Q: What does PBEsol on r2SCAN geometries give for the recoil ejection of Ta from the surface of bare cubic TaN(100) (kick along the outward normal to the Ta atom, which has 5 Ta-N bonds to the surface and lies 0.35 Å below the highest atom, 0.77 nm² cell at 0 K) (remark: not checked against measurements)?
A: The rigid dissociation energy for loss of neutral Ta (no atoms relaxed) is 10.73 eV.

Q: What does LAK on r2SCAN geometries give for an O atom (bonded to 1 In, 1 Ga and 2 Zn; 3.78 Å from the defect) at an O vacancy with one H 2.2 Å away (charge -1; as H on metal; the missing O was bonded to 2 In and 1 Zn; the metals nearest to the vacant site are Zn at 1.7 Å, In at 2.0 Å, In at 2.4 Å, Zn at 2.9 Å and Ga at 3.5 Å) in amorphous indium gallium zinc oxide with an atomic ratio of In:Ga:Zn = 2:1:2 (remark: such values missed their lab check; a learned potential made the glass; metals trap two of the electrons, and in HSE06 such forms are almost never as stable as charge +1)?
A: The oxygen-17 quadrupolar coupling C_Q is -3.02 MHz.

Q: What does DFT-HSE06 give for a defect pair of a B substitutional on Al and a Be substitutional on Al in 2H-AlN (charge 0, spin 1/2, about C1 symmetry, nucleus: B with 4 N at 1.60 to 1.67 Å, part of the defect, 1.6 Å from the atom with the most spin) (remark: in a test radical the isotropic part was over 25% off the all-electron value)?
A: The boron-11 hyperfine tensor eigenvalue closest to zero is -17.6 MHz, the ¹¹B principal hyperfine component A_2 (intermediate in magnitude) is -24.7 MHz, the boron-11 HFC principal value (largest in magnitude) is -25.9 MHz and the part of the ¹¹B hyperfine constant a_iso due to core-electron spin polarization is 2.08 MHz.

Q: What does r2SCAN-D4//ωB97X-D3(BJ) give for the gas-phase protolysis Sc(acac)3 + HI → Sc(acac)2I + Hacac (Hacac: acetylacetone (enol), acac: acetylacetonate) (remark: the same calculation in ωB97M-V missed its lab check on activation energies)?
A: The enthalpy of the singlet transition state for step 1 of 2 relative to the separated reactants at 298 K is -33.7 kJ/mol.

Task: estimate the r2SCAN+rVV10 result for lone palladium adatom on suspended monolayer 1H-MoTe2 with one oxygen dopant replacing an Te atom of the upper face (where the adatom comes to rest after approaching the upper face).
Answer: shortest palladium–oxygen distance 2.46 Å

Task: estimate the PBEsol on HSE06 geometries result for a defect pair of a Be substitutional on Ga and an O substitutional on As in zinc-blende GaAs (space group F-43m) (charge -1, spin 1/2, about Cs symmetry, nucleus: Ga with 4 As at 2.45 to 2.46 Å, 4.05 Å from the atom with the most spin, mean of 2 alike) (remark: this charge is never the stable one; the isotropic part lacks core polarization).
Answer: Fermi contact term for ⁶⁹Ga 133 MHz and b(⁶⁹Ga) (axial hf term, A∥ = a + 2b) 4.55 MHz

Task: estimate the transition-state theory on r2SCAN+rVV10 result for the etch step (*O)2SiF2 + HF(g) + H2O(g) → (*O)SiF3 + *OH + H2O(g) (HF breaking the Si-O back bond, with H2O as the proton's relay; once the site has reacted with 2 HF) on dehydroxylated α-quartz SiO2(0001) with siloxane bridges (1.44 nm² surface cell) (remark: this method missed its lab check on barriers; the products lie above the transition state).
Answer: log base 10 of the per-second reaction rate constant of the adsorbed species at 25 °C 5.3, log base 10 of the per-second reaction rate constant of the adsorbed species at 250 °C 7.3 and log base 10 of the per-second reaction rate constant of the adsorbed species at 600 °C 8.3

Q: What does r2SCAN+rVV10 give for B on Sb's site in BiSbTe3 (space group P2/m) (an ordered alloy)?
A: The nearest-neighbour B–Te distance, charge state 0 is 2.18 Å and the distance of the B atom from the lattice site, charge 0 is 1.28 Å.

Task: estimate the RPBE//rev-vdW-DF2 result for Co(CH2CHCH2)(CO)3 on Si-terminated CoSi2(111) with 2.7 preadsorbed N(CH3)2 per nm² (surface cell area 1.49 nm²) (remark: the same calculation in rev-vdW-DF2 missed its lab check on clean surfaces).
Answer: ΔE_ads (negative for stable adsorption) 0.58 eV and weakening of adsorption relative to the clean surface (positive if weaker) 0.29 eV

Q: What does PBEsol on r2SCAN+rVV10 geometries give for a free-standing (100) slab of polar orthorhombic (Pca21) ZrO2 with 6 cation layers (polarization axis c, 1×2 in-plane supercell, no surface passivation, 1 Zr replaced by Zn plus 1 O vacancy per 51 Å², substitution one cation layer below the outermost) (remark: the same calculation in r2SCAN+rVV10 missed its lab check; the doped film is only metastable with the dopants in the middle; includes a rearrangement of a face with the dopants in the middle)?
A: The dopant segregation energy referenced to the mid-film site, negative when segregation is favored is -0.736 eV per Zn.

Q: What does PBE0-D3(BJ)/SMD//B3LYP-D4 give for B–O bond cleavage in B(OH)2-OSi(OH)3 (a borosilicate glass cluster model) by H3PO4 in aqueous solution (4 additional explicit water molecules, 1 M etchant, associative mechanism) (remark: this method missed its lab check; the change with temperature is unreliable)?
A: The log10 of the Eyring rate constant per bond (s⁻¹) at 80 °C and 1 M etchant is 3.5 and the log10 of the Eyring rate constant per bond (s⁻¹) at 160 °C and 1 M etchant is 3.2.

Q: What does HISS give for interstitial oxygen near the interface between amorphous SiO2 and amorphous InGaZnO4 in model 2 (6.3 Å into the amorphous InGaZnO4 from interface 2, bonded to 1 Ga + 1 In + 1 Zn at charge +2, bonded to 1 Ga + 1 In + 1 Zn at charge -2) (remark: one site in one model; the defect moves or rebonds away from this site; its depth differs with its charge; the same calculation in HSE06 missed its lab check)?
A: The effective correlation energy U for defect charge q = 0 is 1.19 eV.